First-principles data

formula  symmetry  system  functional  remark  ballistic conductance per unit width for a Fermi level shift of -0.2 eV [G₀/nm]  ballistic conductance per unit width for a Fermi level shift of -0.1 eV [G₀/nm]  ballistic conductance per unit width for a Fermi level shift of +0.1 eV [G₀/nm]  ballistic conductance per unit width for a Fermi level shift of +0.2 eV [G₀/nm]
Ir  Fm-3m  free-standing (111) slab, 3.11 nm thick,, 14 atomic layers, with 7.8 H atoms/nm² adsorbed in an ordered layer on the top face, 300 K, current along [1-21]  RPBE on rescaled r2SCAN geometries  not checked against measurements  59.5  59.6  60.4  60.1